Computed values

Formula	Symmetry	System	Theory	Remark	Result
ScTlSe2O8	P-3m1	-	DFT (PBEsol)	doubtful	hole conductivity effective mass (directional harmonic mean) 3.578 mₑ
infinite-layer SrCuO2	P4/mmm	-1.2% biaxial strain in the (100) plane	vdW-DF	-	V/N 14 Å^3/atom
SrLa2Se2F4	I4/mmm	-	DFT (PBEsol)	-	E_f -3.3 eV/atom
Ga2Al4AsSb5	Pmm2	-	MACE-MPA-0 (machine-learned potential)	-	G_VRH 26.17 GPa; aggregate Young's modulus Y (VRH) 67.44 GPa; νH 0.289; Vickers hardness (empirical model) 3.951 GPa; isotropic aggregate VP 4.433 km s⁻¹; polycrystalline transverse sound velocity 2.416 km s⁻¹
FePtRh	P4/nmm	-	DFT (PBEsol)	-	calculated Eg 0.0 eV
FeH6LiNa2	P-3m1	magnetic ordering: UUD	DFT (PBEsol)	-	largest on-site spin moment 1.094 μB; energy relative to the FM-initialized state 2.384 meV per Fe atom
Hf6Zn4CdSi	Cmmm	-	BEEF-vdW	-	electronic density of states near the Fermi level (within about 0.4 eV) 0.723 states/eV per atom
Ga10La2Ni	I4/mmm	biaxially strained by +2% in the (100) plane	PET-OMAD-S (machine-learned potential)	-	ΔE vs. the undeformed cell 2.186 meV/atom; average in-plane stress (σxx + σyy)/2 (tensile > 0) 0.780 GPa
N8Sc3Ti5	R-3m	-	DFT-LDA	doubtful: it includes the strain energy of another functional's geometry	E_f -2.5 eV/atom
BiSSbTe2	Imm2	-	HSE06 hybrid DFT	-	electronic density of states near the Fermi level (within about 0.2 eV) 0.505 states/eV per atom
AgNi2Sn6	C2/m	-	TASK	-	calculated Eg 0.0 eV
AgAl5Ti4	P4/mmm	uniaxial strain ε = +2.4% along [001]	HSEsol	-	electronic density of states near the Fermi level (within about 0.2 eV) 0.402 states/eV per atom
ordered Mg0.5Hg0.5Se	P-4m2	-	DFT (PBEsol)	-	V/N 28 Å^3/atom
MnBPb	P21/m	spins up-down-up-down	HSE12s	-	electronic density of states near the Fermi level (within about 0.4 eV) 0.342 states/eV per atom; largest on-site spin moment 3.661 μB
SSeSi	Ima2	-	r2SCAN+D3(BJ)	-	hole conductivity effective mass (directional harmonic mean) 1.587 mₑ
Cs2LiFeCl6	Fm-3m	-	WC	not the ground state	largest on-site spin moment 3.898 μB